First-principles data

KPd2O3 (space group R-3m, #166); HSE06+D3; theoretical bandgap: 2.02 eV
NaInS (space group P4/nmm, #129); DFT (r2SCAN); theoretical bandgap: 0.63 eV